Computed values

1. V_O–H complex near the a-Al2O3/a-InGaZnO4 interface, 0.4 Å into the amorphous Al2O3 from interface 2: TASK (remark: one site in one model; shallow levels aren't counted; the passivant doesn't stay bonded at the defect; includes a wider rearrangement of the stack) stable defect charge at EF − EV = 0, with EV that of a-InGaZnO4 3 e, thermodynamically stable charge state for EF at the a-InGaZnO4 CBM 1 e
2. oxygen vacancy near the a-SiO2/a-InGaZnO4 interface, 4.2 Å into the amorphous InGaZnO4 from interface 1, at a site bonded to 1 Ga + 2 In: DFT-HSE06 (remark: one site in one model; shallow levels aren't counted; a nearby site is lower; a lower state of another sort isn't counted; a lower structure may be missing) stable defect charge at EF − EV = 0, with EV that of a-InGaZnO4 2 e, thermodynamically stable charge state for EF at the a-InGaZnO4 CBM 0.00 e